CdSb₂ (space group I4₁22) (temperature: 300, carriers: holes, doping: 19) was studied in r2SCAN, where its best-to-worst-axis S²σ ratio at room temperature from AMSET, at the hole concentration that maximises the best-axis S²σ equals 1.9, its p-type zT_max at room temperature for an assumed κ_lat equals 0.47, its hole deformation potential Ξ_h equals 1.0 eV and its ion-clamped dielectric constant passed to AMSET equals 18.4.
Within r2SCAN, F₂O₃Ti₂ (space group C2/c) (temperature: 300, carriers: holes, doping: 19) is found to have a best-to-worst-axis S²σ ratio at room temperature from AMSET, at the hole concentration that maximises the best-axis S²σ of 9.9, a p-type zT_max at room temperature for an assumed κ_lat of 0.27, a hole deformation potential Ξ_h of 1.0 eV, an ion-clamped dielectric constant passed to AMSET of 4.9, a static dielectric constant used in AMSET of 36.3 and an effective POP energy of 82 meV.